First-principles data

r2SCAN gives Tb(IO<sub>3</sub>)<sub>3</sub> (P2<sub>1</sub>/c, No. 14) a nearest neighbours (I–O) of 1.81 Å and a nearest neighbours (Tb–O) of 2.31 Å.
r2SCAN predicts that TiTaW (P3m1, No. 156) has a nearest neighbours (Ta–W) of 2.75 Å and a nearest neighbours (Ti–W) of 2.76 Å.
r2SCAN gives CrCo<sub>2</sub>Ir (Cmcm, No. 63) a nearest neighbours (Co–Co) of 2.52 Å, a nearest neighbours (Co–Ir) of 2.55 Å and a nearest neighbours (Cr–Co) of 2.57 Å.
r2SCAN+U gives Ra4Mo3O10 (Immm) a nearest neighbours (Mo–O) of 1.95 Å and a nearest neighbours (Ra–O) of 2.85 Å.
r2SCAN predicts that Sc<sub>4</sub>RhAu<sub>2</sub>Zn (R-3m, No. 166) has a nearest neighbours (Sc–Rh) of 2.77 Å, a nearest neighbours (Sc–Au) of 2.82 Å and a nearest neighbours (Sc–Zn) of 2.93 Å.
r2SCAN+rVV10 predicts that CsAg<sub>2</sub>AuS<sub>2</sub> (C2/m, No. 12) has a nearest neighbours (Au–S) of 2.33 Å, a nearest neighbours (Ag–S) of 2.39 Å and a nearest neighbours (Cs–S) of 3.61 Å.
r2SCAN gives Sr<sub>2</sub>Mg<sub>3</sub>AlSn<sub>4</sub> (P-4m2, No. 115) a nearest neighbours (Mg–Sn) of 2.77 Å, a nearest neighbours (Al–Sn) of 2.88 Å and a nearest neighbours (Sr–Mg) of 3.67 Å.
r2SCAN+rVV10 gives Rb<sub>2</sub>UHfS<sub>6</sub> (R-3m, No. 166) a nearest neighbours (Hf–S) of 2.48 Å, a nearest neighbours (U–S) of 2.53 Å and a nearest neighbours (Rb–S) of 3.57 Å.